According to r2SCAN meta-GGA, Co7Ni3 (Amm2) has an energy width of the hyperbolic regime of 0.00 eV, a chroma √(a*² + b*²) of 4, a lightness in CIE L*a*b* colour space of 82, a CIELAB red–green component of 4, a CIE 1976 colour parameter b* of 0.0 and a smallest eigenvalue of the plasma frequency tensor of 6.78 eV.
According to r2SCAN+rVV10, Bi₄SnIn₄ (I4/m) has an energy width of the hyperbolic regime of 0.00 eV, a chroma √(a*² + b*²) of 2, a lightness in CIE L*a*b* colour space of 91.6, a CIELAB red–green component of -1, a CIE 1976 colour parameter b* of 2 and a smallest eigenvalue of the plasma frequency tensor of 6.14 eV.
At the r2SCAN meta-GGA level, Ga₁₂PtTb₄ (Im-3m) shows an energy width of the hyperbolic regime of 0.00 eV, a chroma √(a*² + b*²) of 1, a lightness in CIE L*a*b* colour space of 82, a CIELAB red–green component of 1, a CIE 1976 colour parameter b* of -1 and a smallest eigenvalue of the plasma frequency tensor of 3.64 eV.
At the r2SCAN meta-GGA level, La11Ru4Cd9 (Cmmm) shows an energy width of the hyperbolic regime of 0.00 eV, a chroma √(a*² + b*²) of 4, a lightness in CIE L*a*b* colour space of 80, a CIELAB red–green component of -1, a CIE 1976 colour parameter b* of 4 and a smallest eigenvalue of the plasma frequency tensor of 1.69 eV.
At the r2SCAN meta-GGA level, TlNbS2 (P-6m2) shows an energy width of the hyperbolic regime of 0.00 eV, a chroma √(a*² + b*²) of 6, a lightness in CIE L*a*b* colour space of 67.1, a CIELAB red–green component of -4, a CIE 1976 colour parameter b* of -5 and a smallest eigenvalue of the plasma frequency tensor of 1.88 eV.
According to r2SCAN meta-GGA, Al₈Se (I4/mmm) has an energy width of the hyperbolic regime of 0.00 eV, a chroma √(a*² + b*²) of 1, a lightness in CIE L*a*b* colour space of 96.2, a CIELAB red–green component of -1, a CIE 1976 colour parameter b* of 0.0 and a smallest eigenvalue of the plasma frequency tensor of 9.05 eV.
According to r2SCAN meta-GGA, CrVB₄ (P6/mmm) has an energy width of the hyperbolic regime of 0.00 eV, a chroma √(a*² + b*²) of 5, a lightness in CIE L*a*b* colour space of 78, a CIELAB red–green component of 4, a CIE 1976 colour parameter b* of 4 and a smallest eigenvalue of the plasma frequency tensor of 3.10 eV.
At the r2SCAN meta-GGA level, BiIrO4 (P21/c) shows an energy width of the hyperbolic regime of 0.00 eV, a chroma √(a*² + b*²) of 7, a lightness in CIE L*a*b* colour space of 50, a CIELAB red–green component of 1, a CIE 1976 colour parameter b* of -7 and a smallest eigenvalue of the plasma frequency tensor of 0.89 eV.
According to r2SCAN meta-GGA, VTi₃C₄ (Cmmm) has an energy width of the hyperbolic regime of 0.00 eV, a chroma √(a*² + b*²) of 2, a lightness in CIE L*a*b* colour space of 76, a CIELAB red–green component of 0.00, a CIE 1976 colour parameter b* of -2 and a smallest eigenvalue of the plasma frequency tensor of 4.51 eV.
At the r2SCAN meta-GGA level, L12 Zn₃Ti (Pm-3m) shows an energy width of the hyperbolic regime of 0.00 eV, a chroma √(a*² + b*²) of 11, a lightness in CIE L*a*b* colour space of 71, a CIELAB red–green component of 7, a CIE 1976 colour parameter b* of 8 and a smallest eigenvalue of the plasma frequency tensor of 3.85 eV.
At the r2SCAN meta-GGA level, Sc₂AsSe (P6₃/mmc) shows an energy width of the hyperbolic regime of 0.48 eV, a chroma √(a*² + b*²) of 1, a lightness in CIE L*a*b* colour space of 62, a CIELAB red–green component of -1, a CIE 1976 colour parameter b* of 0.0 and a smallest eigenvalue of the plasma frequency tensor of 2.03 eV.
According to r2SCAN+rVV10, W₂Ta (Fmmm) has an energy width of the hyperbolic regime of 0.00 eV, a chroma √(a*² + b*²) of 4, a lightness in CIE L*a*b* colour space of 79, a CIELAB red–green component of 2, a CIE 1976 colour parameter b* of 3 and a smallest eigenvalue of the plasma frequency tensor of 6.90 eV.
According to r2SCAN meta-GGA, Ti₄GeN₃ (P6₃/mmc) has an energy width of the hyperbolic regime of 0.00 eV, a chroma √(a*² + b*²) of 13, a lightness in CIE L*a*b* colour space of 87, a CIELAB red–green component of -5, a CIE 1976 colour parameter b* of 12 and a smallest eigenvalue of the plasma frequency tensor of 4.04 eV.
According to r2SCAN meta-GGA, Ga₃RuY (Pm-3m) has an energy width of the hyperbolic regime of 0.00 eV, a chroma √(a*² + b*²) of 4, a lightness in CIE L*a*b* colour space of 78, a CIELAB red–green component of -2, a CIE 1976 colour parameter b* of 3 and a smallest eigenvalue of the plasma frequency tensor of 3.43 eV.
At the r2SCAN meta-GGA level, AlTa₄C₃ MAX phase shows an energy width of the hyperbolic regime of 0.00 eV, a chroma √(a*² + b*²) of 5, a lightness in CIE L*a*b* colour space of 81, a CIELAB red–green component of -3, a CIE 1976 colour parameter b* of 4 and a smallest eigenvalue of the plasma frequency tensor of 3.00 eV.
At the r2SCAN+rVV10 level, Ni₄RbAs₃ (P4/mmm) shows an energy width of the hyperbolic regime of 0.62 eV, a chroma √(a*² + b*²) of 17, a lightness in CIE L*a*b* colour space of 79, a CIELAB red–green component of 1, a CIE 1976 colour parameter b* of 17 and a smallest eigenvalue of the plasma frequency tensor of 0.74 eV.
At the r2SCAN meta-GGA level, Ti₅Si₃C (P6₃/mcm) shows an energy width of the hyperbolic regime of 0.00 eV, a chroma √(a*² + b*²) of 5, a lightness in CIE L*a*b* colour space of 77, a CIELAB red–green component of -3, a CIE 1976 colour parameter b* of 4 and a smallest eigenvalue of the plasma frequency tensor of 2.60 eV.
At the r2SCAN meta-GGA level, NiNdGe₂ (Cmcm) shows an energy width of the hyperbolic regime of 0.00 eV, a chroma √(a*² + b*²) of 1, a lightness in CIE L*a*b* colour space of 74, a CIELAB red–green component of 1, a CIE 1976 colour parameter b* of 0.0 and a smallest eigenvalue of the plasma frequency tensor of 3.52 eV.
At the r2SCAN meta-GGA level, Nb3Pd (Pm-3n) shows an energy width of the hyperbolic regime of 0.00 eV, a chroma √(a*² + b*²) of 2, a lightness in CIE L*a*b* colour space of 85.5, a CIELAB red–green component of -1, a CIE 1976 colour parameter b* of -1 and a smallest eigenvalue of the plasma frequency tensor of 3.01 eV.
At the r2SCAN meta-GGA level, Ta3S2 (Aem2) shows an energy width of the hyperbolic regime of 0.00 eV, a chroma √(a*² + b*²) of 3, a lightness in CIE L*a*b* colour space of 75.7, a CIELAB red–green component of 1, a CIE 1976 colour parameter b* of 3 and a total solar absorptance of a smooth, flat surface of 51 %.
According to r2SCAN meta-GGA, A-site-ordered perovskite Ru₄Cu₃SrO₁₂ has an energy width of the hyperbolic regime of 0.00 eV, a chroma √(a*² + b*²) of 4, a lightness in CIE L*a*b* colour space of 58, a CIELAB red–green component of 2, a CIE 1976 colour parameter b* of 3 and a smallest eigenvalue of the plasma frequency tensor of 2.28 eV.
At the r2SCAN meta-GGA level, Pt₃Te₂ (R32) shows an energy width of the hyperbolic regime of 0.00 eV, a chroma √(a*² + b*²) of 6.7, a lightness in CIE L*a*b* colour space of 79, a CIELAB red–green component of 0.00, a CIE 1976 colour parameter b* of 7 and a smallest eigenvalue of the plasma frequency tensor of 3.75 eV.
According to r2SCAN meta-GGA, thiospinel copper thiochromite has an energy width of the hyperbolic regime of 0.00 eV, a smallest eigenvalue of the plasma frequency tensor of 1.71 eV, an ω_p,mid/ω_p,max (principal values) of 1, a plasmonic figure of merit −ε′/ε″ at 633 nm of 0.00 and a polarization contrast in reflectance at 633 nm of 0 points.
According to r2SCAN meta-GGA, InPt₅P (P4/mmm) has an energy width of the hyperbolic regime of 0.00 eV, a chroma √(a*² + b*²) of 0.0, a lightness in CIE L*a*b* colour space of 81, a CIELAB red–green component of 0.00, a CIE 1976 colour parameter b* of 0.0 and a smallest eigenvalue of the plasma frequency tensor of 3.24 eV.
At the r2SCAN meta-GGA level, CuSrGe₃ (I4mm) shows an energy width of the hyperbolic regime of 0.00 eV, a chroma √(a*² + b*²) of 5, a lightness in CIE L*a*b* colour space of 78, a CIELAB red–green component of 5, a CIE 1976 colour parameter b* of -2 and a smallest eigenvalue of the plasma frequency tensor of 2.29 eV.
At the r2SCAN meta-GGA level, SnCoZr (P-62m) shows an energy width of the hyperbolic regime of 0.04 eV, a chroma √(a*² + b*²) of 2, a lightness in CIE L*a*b* colour space of 78.7, a CIELAB red–green component of 0.00, a CIE 1976 colour parameter b* of 2 and a smallest eigenvalue of the plasma frequency tensor of 0.85 eV.
According to r2SCAN+rVV10, stannite-type ZnCu₂GeTe₄ has an energy width of the hyperbolic regime of 0.00 eV, a chroma √(a*² + b*²) of 5, a lightness in CIE L*a*b* colour space of 64, a CIELAB red–green component of -4, a CIE 1976 colour parameter b* of -4 and a total solar absorptance of a smooth, flat surface of 66 %.
At the r2SCAN meta-GGA level, W₃ZrN₄ (Pm-3m) shows an energy width of the hyperbolic regime of 0.00 eV, a chroma √(a*² + b*²) of 7, a lightness in CIE L*a*b* colour space of 88, a CIELAB red–green component of 6, a CIE 1976 colour parameter b* of 5 and a smallest eigenvalue of the plasma frequency tensor of 7.41 eV.
According to r2SCAN+rVV10, Ni₃Co₄ (P6₃/m) has an energy width of the hyperbolic regime of 0.00 eV, a chroma √(a*² + b*²) of 1, a lightness in CIE L*a*b* colour space of 86, a CIELAB red–green component of 1, a CIE 1976 colour parameter b* of 0.0 and a smallest eigenvalue of the plasma frequency tensor of 6.24 eV.
At the r2SCAN meta-GGA level, tetragonal pentamolybdenum trisilicide shows an energy width of the hyperbolic regime of 0.00 eV, a chroma √(a*² + b*²) of 4, a lightness in CIE L*a*b* colour space of 78, a CIELAB red–green component of 2, a CIE 1976 colour parameter b* of -3 and a smallest eigenvalue of the plasma frequency tensor of 3.27 eV.
According to r2SCAN meta-GGA, Zn₅Dy (P6/mmm) has an energy width of the hyperbolic regime of 0.00 eV, a chroma √(a*² + b*²) of 1, a lightness in CIE L*a*b* colour space of 78.6, a CIELAB red–green component of -1, a CIE 1976 colour parameter b* of 1 and a smallest eigenvalue of the plasma frequency tensor of 5.07 eV.
According to r2SCAN+rVV10, InZn₂Ca₆ (P-62m) has an energy width of the hyperbolic regime of 0.00 eV, a chroma √(a*² + b*²) of 4, a lightness in CIE L*a*b* colour space of 83, a CIELAB red–green component of -2, a CIE 1976 colour parameter b* of 3 and a smallest eigenvalue of the plasma frequency tensor of 1.68 eV.